orthorhombic La5CoIrAu2 (space group Cmc2_1) | r²SCAN | resistivity times mean free path along worst axis: 66.5 ×10⁻¹⁶ Ω m²
Ti4RhN2 (space group Cmcm) | r²SCAN | resistivity times mean free path along worst axis: 38.3 ×10⁻¹⁶ Ω m²
tetragonal Ba2AgAu3Ge4 (space group P-4m2) | r²SCAN | resistivity times mean free path along worst axis: 34.9 ×10⁻¹⁶ Ω m²
CeScSi (space group I4/mmm) | r²SCAN | resistivity times mean free path along worst axis: 50.4 ×10⁻¹⁶ Ω m² | spin polarisation of current: 31 %
monoclinic Y3Pd2Ga4 (space group C2/m) | r²SCAN | resistivity times mean free path along worst axis: 27.1 ×10⁻¹⁶ Ω m²
orthorhombic LaAgZn (space group Imm2) | r²SCAN | resistivity times mean free path along worst axis: 27.3 ×10⁻¹⁶ Ω m²
hexagonal HfMoP (space group P-62m) | r²SCAN | resistivity times mean free path along worst axis: 40.6 ×10⁻¹⁶ Ω m²
Mn2IrTe6 (space group P-31m) | r2SCAN+rVV10 | resistivity times mean free path along worst axis: 46.9 ×10⁻¹⁶ Ω m²
EuCu(SeO3)2 (space group C2/c) | r2SCAN+U | resistivity times mean free path along worst axis: 519 ×10⁻¹⁶ Ω m² | spin polarisation of current: 100 %
Y2Cu3ZnAl4 (space group P-4m2) | r²SCAN | resistivity times mean free path along worst axis: 14.8 ×10⁻¹⁶ Ω m²
Yb2GeSe4 (space group P21/m) | r2SCAN+rVV10 | resistivity times mean free path along worst axis: 440 ×10⁻¹⁶ Ω m² | spin polarisation of current: 29 %
hexagonal SrLaPt8B2 (space group P6/mmm) | r²SCAN | resistivity times mean free path along worst axis: 27.8 ×10⁻¹⁶ Ω m²
Sb3Se2 (space group R-3m) | r2SCAN+rVV10 | resistivity times mean free path along worst axis: 17.4 ×10⁻¹⁶ Ω m²
tetragonal Fe5NiRh2 (space group I4/mmm) | r²SCAN | resistivity times mean free path along worst axis: 14.6 ×10⁻¹⁶ Ω m² | spin polarisation of current: 73 %
tetragonal Ta2RuRh (space group I4/mmm) | r²SCAN | resistivity times mean free path along worst axis: 7.17 ×10⁻¹⁶ Ω m²
tetragonal ZrTiCu2Ge4 (space group P4mm) | r²SCAN | resistivity times mean free path along worst axis: 20.6 ×10⁻¹⁶ Ω m²
Ta5Rh (space group C2/m) | r²SCAN | resistivity times mean free path along worst axis: 14.4 ×10⁻¹⁶ Ω m²
orthorhombic CoNi5Pd2 (space group Immm) | r²SCAN | resistivity times mean free path along worst axis: 14.1 ×10⁻¹⁶ Ω m² | spin polarisation of current: 47 %
Ru6Cu3Sb8 (space group P-3m1) | r²SCAN | resistivity times mean free path along worst axis: 86.0 ×10⁻¹⁶ Ω m² | spin polarisation of current: 21 %
tetragonal Sr2MgIr4Sb3 (space group P-4m2) | r²SCAN | resistivity times mean free path along worst axis: 27.9 ×10⁻¹⁶ Ω m²
orthorhombic BaZnGa2Sn (space group Imm2) | r²SCAN | resistivity times mean free path along worst axis: 47.0 ×10⁻¹⁶ Ω m²
Sc3Co2Pt (space group P4/mmm) | r²SCAN | resistivity times mean free path along worst axis: 17.3 ×10⁻¹⁶ Ω m² | spin polarisation of current: 51 %
CoPt2Al4 (space group R-3m) | r²SCAN | resistivity times mean free path along worst axis: 43.2 ×10⁻¹⁶ Ω m²
monoclinic Y6P2TeSe3 (space group C2/m) | r²SCAN | resistivity times mean free path along worst axis: 64.5 ×10⁻¹⁶ Ω m²